formula & space group & functional & remark & alloy formation enthalpy from the P2/m parent compounds CsRb$_{2}$InBr$_{4}$ and CsRb$_{2}$InCl$_{4}$ [meV per atom] \\
\hline
Br$_{2}$Cl$_{2}$CsInRb$_{2}$ & P2/m & r²SCAN+rVV10 & doubtful: the cell and its end members may not have kept one structure & 15.56 \\